formula & system & method & remark & surface stress along the cell's 5.09 Å edge (positive if tensile) [N/m] & surface stress perpendicular to the cell's 5.09 Å edge (positive if tensile) [N/m] & magnitude of the shear surface stress along the cell's 5.09 Å edge [N/m] \\
\hline
freestanding (010)-oriented monoclinic HfO$_2$ (P21/c) thin film with a thickness of 6 cation layers & with 1 × (3 O → 2 N) substitution on each surface per 26 Å² cell & r2SCAN+rVV10 & not checked against measurements & -0.93 & 1.61 & 0.99 \\